DFT results

## monoclinic AuSn2 in #15
r2SCAN results
average DOS within approximately ±0.4 eV of the Fermi level: 0.406 states/eV per atom